Simulation summary

We ran HSE06 hybrid DFT on Ge on Si's site next to interstitial Fe in diamond cubic Si in Fd-3m (charge +1, spin 3/2, about Cs symmetry, nucleus: Si with 3 Si at 2.35 Å and 1 Ge at 2.39 Å, 4.62 Å from the atom with the most spin) (remark: the isotropic part lacks core polarization) and found that its isotropic ²⁹Si hyperfine coupling a is -2.91 MHz and its axial ²⁹Si hyperfine coupling b (A∥ = a + 2b) is -0.41 MHz.